Simulation summary

orthorhombic BaPdH(010) slab [Cmcm, orthorhombic] by DFT (r2SCAN) => work function Φ 1.85 eV
EuGaGeH [P3m1] by DFT (r2SCAN) => atomic volume 18.0 A^3/atom
Na-doped SnS (10^18.6 cm⁻³) grown at 400 °C with an anion share of 0.9 by HSE (33% exact exchange) defect energies in mass action => log₁₀ of the free-hole density nh in cm⁻³ 18.77, log10 of the compensating charge concentration in cm⁻³ 12.83, dopant supersaturation -0.222 eV
Ca3WO6 [P21/c] by DFT (r2SCAN) => ρ 5.17 g cm⁻³, energy above the lowest-energy combination of other phases 8 meV per atom, cohesion energy 6.19 eV atom⁻¹
rhombohedral InSnF3 [R-3, rhombohedral] by optB86b-vdW => calculated band gap 2.15 eV
orthorhombic Ac2RuGa [Amm2, orthorhombic] by r²SCAN+rVV10 => formation energy per atom -0.34 eV atom⁻¹
GaSb–AlSb alloy (40% AlSb) doped with Zn to 10^18.9 cm⁻³, grown at 440 °C, anion share 0.5 and a hydrogen partial pressure of 10^−3 bar, with a post-growth anneal at 350 °C by VASP (PBEsol) (remark: in holes, at the solubility limit) => log10 doping limit (cm⁻³) 20.36
orthorhombic Li2GeO3 [Cmc2_1, orthorhombic] by PBE0 => formation energy per atom -2.04 eV atom⁻¹